At the r²SCAN level, amorphous Fe0.76Hf0.12B0.12 alloy (remark: a learned potential made the glass) shows a dens. of 8.86 g/cm^3.